Simulation summary

1. F-terminated α-cristobalite SiO2(101) (4.9 F nm⁻²), etch step (*O)2SiF2 + Cl2(g) → (*O)SiClF2 + *OCl (Cl2 breaking the Si-O back bond; once the site has reacted with 1 HF), 1.63 nm² surface cell: HSE06-D3(BJ)//r2SCAN+rVV10 computed gap between the highest occupied and lowest unoccupied levels of the thin slab before reaction, including surface states 8.18 eV, highest occupied level of the slab relative to the vacuum level before reaction -10.20 eV, lowest unoccupied orbital energy of the initial slab on the absolute vacuum scale -2.02 eV, computed thin-slab energy gap with the products still on the surface, taking surface states into account 5.53 eV
2. hydroxylated α-Al2O3(0001), with 15.3 bridging OH per nm², reaction O-H* + InCp → O-In* + CpH (first ligand exchange), 1.37 nm² cell: HSE06-D3(BJ)//r2SCAN+rVV10 computed gap between the highest occupied and lowest unoccupied levels of the unreacted thin slab (surface states included) 5.65 eV, highest occupied level of the slab relative to the vacuum level before the reaction -6.32 eV, position of the initial slab's lowest empty electronic state relative to E_vac -0.67 eV, computed electronic gap of the thin slab model with its surface states in the TS structure 4.60 eV, computed thin-slab band gap with surface states for the product surface after any gaseous product has desorbed 4.35 eV, E_HOMO (slab, vs. vacuum, after reaction, any gas product removed) -5.44 eV
3. (110)-oriented silicon in which every top surface atom carries one H atom, etch step (*Si)(*SiH)2Si• + COF2(g) → (*Si)(*SiH)2SiF + COF(g) (the dangling bond taking F from COF2), 1.25 nm² surface cell: HSE06-D3(BJ)//r2SCAN+rVV10 (remark: its k-points omit Γ, so the gap may be too wide) computed gap between the highest occupied and lowest unoccupied levels of the thin slab before reaction, including surface states 1.57 eV, highest occupied level of the slab relative to the vacuum level before reaction -5.28 eV, lowest unoccupied orbital energy of the initial slab on the absolute vacuum scale -3.71 eV, computed thin-slab bandgap (transition state, surface states included) 1.19 eV, computed E_LUMO − E_HOMO of the reacted thin slab (surface states counted, any gas product removed) 2.51 eV, highest occupied eigenvalue of the reacted slab, referenced to the vacuum level, with no gas-phase products present -5.70 eV
4. Si0.5Ge0.5(100)-(2×1), with one H on each dimer atom, etch step (*Ge)2GeH2 → the surface without it + GeH2(g) (GeH2 leaving; once the site has reacted with 1 H2), 1.22 nm² cell: HSE06-D3(BJ)//r2SCAN+rVV10 (remark: its k-points omit Γ, so the gap may be too wide; one random arrangement of the alloy) computed gap between the highest occupied and lowest unoccupied levels of the thin slab before reaction, including surface states 2.14 eV, highest occupied level of the slab relative to the vacuum level before reaction -5.27 eV, lowest unoccupied orbital energy of the initial slab on the absolute vacuum scale -3.13 eV, computed E_LUMO − E_HOMO of the reacted thin slab (surface states counted, any gas product removed) 0.99 eV, highest occupied eigenvalue of the reacted slab, referenced to the vacuum level, with no gas-phase products present -5.34 eV, lowest unoccupied orbital energy ε_LUMO of the slab relative to E_vac (post-step, any volatile product removed) -4.35 eV
5. (-111) surface of monoclinic ZrO2, hydroxylated with 4.5 bridging OH per nm², reaction O-H* + (O)2Zr(NEtMe)2* → (O)3Zr(NEtMe)* + HNEtMe (later ligand exchange; following O-H* + Zr(NEtMe)4 → O-Zr(NEtMe)3* + HNEtMe and then O-H* + O-Zr(NEtMe)3* → (O)2Zr(NEtMe)2* + HNEtMe; the grafted Zr is bonded to four O of the surface), 1.33 nm² supercell: HSE06-D3(BJ)//r2SCAN+rVV10 (remark: may be largely strain) computed thin-slab band gap with surface states for the product surface after any gaseous product has desorbed 4.20 eV, E_HOMO (slab, vs. vacuum, after reaction, any gas product removed) -5.76 eV, lowest unoccupied orbital energy of the slab on the vacuum scale after the step, once any gaseous product has left -1.56 eV
6. amorphous Si3N4 functionalized with NH2 (4.3/nm²) and NH (4.3/nm²), etch step (*N)Si(OH)3 + H2O(g) + H2O(g) → *NH + H2O(g) + Si(OH)4(g) (H2O breaking the last Si-N back bond, with a second H2O as the proton's relay; once the site has reacted with 2 H2O), scission of the 1.71 Å bond at the Si with starting bonds Si-O 1.63, 1.64, 1.64 Å and Si-N 1.71 Å, in-plane cell area 1.16 nm²: r2SCAN+rVV10 (remark: its edge-sharing tetrahedra may be unusually reactive; one patch of a glass that a learned potential made; one site of one small amorphous model; the surface is metastable, as it has a lower form) computed E_LUMO − E_HOMO of the reacted thin slab (surface states counted, any gas product removed) 3.69 eV
7. bare monoclinic HfO2(-111), reaction InMe3 → InMe2* + Me* (dissociative adsorption), 1.31 nm² cell: HSE06-D3(BJ)//r2SCAN+rVV10 (remark: the saddle may be that of another motion) computed electronic gap of the thin slab model with its surface states in the TS structure 4.55 eV
8. 1 ML H on diamond(111), i.e. one H atom per top-layer C atom, etch step (*C)3CH + H(g) → (*C)2CH2 + *C• (H• breaking the C-C back bond), 0.88 nm² surface cell: HSE06-D3(BJ)//r2SCAN+rVV10 (remark: its k-points omit Γ, so the gap may be too wide) computed gap between the highest occupied and lowest unoccupied levels of the thin slab before reaction, including surface states 3.75 eV, highest occupied level of the slab relative to the vacuum level before reaction -4.41 eV, lowest unoccupied orbital energy of the initial slab on the absolute vacuum scale -0.66 eV, computed thin-slab bandgap (transition state, surface states included) 2.28 eV, computed thin-slab energy gap with the products still on the surface, taking surface states into account 2.57 eV
9. Ge(110), with one H on each top Ge atom, etch step (*Ge)(*GeH)2GeH + Br(g) → (*Ge)(*GeH)2Ge• + HBr(g) (Br• taking H), 1.36 nm² cell: r2SCAN+rVV10 (remark: its k-points omit Γ, so the gap may be too wide; other bonds change too; the etchant has already bound at the start; the saddle may be that of another motion) computed thin-slab bandgap (transition state, surface states included) 0.06 eV
10. AlN(10-10) surface with one NH2 on every surface Al atom and one H on every surface N atom, etch step *Al + *NH + HCl(g) + H2O(g) → *Al-Cl + *NH-H + H2O(g) (HCl splitting its H-Cl bond over Al and NH, with H2O as the proton's relay), 0.93 nm² surface cell: HSE06-D3(BJ)//r2SCAN+rVV10 computed gap between the highest occupied and lowest unoccupied levels of the thin slab before reaction, including surface states 4.91 eV, highest occupied level of the slab relative to the vacuum level before reaction -5.93 eV, lowest unoccupied orbital energy of the initial slab on the absolute vacuum scale -1.01 eV, computed E_LUMO − E_HOMO of the reacted thin slab (surface states counted, any gas product removed) 4.63 eV, highest occupied eigenvalue of the reacted slab, referenced to the vacuum level, with no gas-phase products present -6.24 eV, lowest unoccupied orbital energy ε_LUMO of the slab relative to E_vac (post-step, any volatile product removed) -1.61 eV
11. clean GaN(10-10) surface, etch step F2(g) → 2 F (each on 1 Ga) (F2 breaking its F-F bond), 0.99 nm² surface cell: HSE06-D3(BJ)//r2SCAN+rVV10 computed gap between the highest occupied and lowest unoccupied levels of the thin slab before reaction, including surface states 2.82 eV, highest occupied level of the slab relative to the vacuum level before reaction -6.32 eV, lowest unoccupied orbital energy of the initial slab on the absolute vacuum scale -3.50 eV, computed thin-slab energy gap with the products still on the surface, taking surface states into account 1.78 eV
12. clean (110) surface of GaP, reaction As2(g) → As2* (adsorption of a growth species), 1.25 nm² supercell: HSE06-D3(BJ)//r2SCAN+rVV10 (remark: its k-points omit Γ, so the gap may be too wide) computed band gap of the slab model including surface states, pre-adsorption 2.34 eV, highest occupied state of the slab prior to adsorption, with respect to vacuum -6.03 eV, LUMO of the slab before adsorption vs. vacuum -3.69 eV, computed E_g,slab after molecular adsorption 2.11 eV, energy of the highest occupied slab level after adsorption, vacuum-referenced -6.07 eV, E_LUMO of the slab after adsorption, referenced to the vacuum level -3.96 eV
13. amorphous Si2N2O with surface concentrations [NH2] = 1.7 nm⁻², [OH] = 3.4 nm⁻² and [NH] = 3.4 nm⁻², etch step (*N)(*O)2SiF + H2O(g) → (*N)(*O)SiF(OH) + *OH (H2O breaking the Si-O back bond), at the Si initially bonded to F (1.59 Å), O (1.62 Å), O (1.62 Å) and N (1.70 Å), breaking its 1.62 Å bond, 1.18 nm² cell: HSE06-D3(BJ)//r2SCAN+rVV10 (remark: its edge-sharing tetrahedra may be unusually reactive; one patch of a glass that a learned potential made; one site of one small amorphous model; the surface is metastable, as it has a lower form) computed thin-slab energy gap with the products still on the surface, taking surface states into account 5.32 eV